With PBE, we obtain for orthorhombic Na6Cl5Br (space group Cmmm) (-0.5% biaxial strain in the (010) plane) (remark: doubtful) a direction-averaged hole mass mh (harmonic mean) of 1.351 m0.